Simulation summary

Q: What does PBE0@PBE give for vacancy-ordered double perovskite Rb2SnBr6 (Fm-3m) (+2.25% biaxial strain in the (001) plane, other dimensions held)?
A: The computed minimum vertical band gap is 3.134 eV.

Q: What does optB86b-vdW give for cubic CrIr3 (Pm-3m) (under uniaxial strain of +2% in the [111] direction)?
A: The volume is 13.9 A^3/atom.